- HfZr2N3 (C2/m), (100) surface, 13.7 Å film: PBE density of states within about 0.2 eV of the Fermi level 0.353 states/eV per atom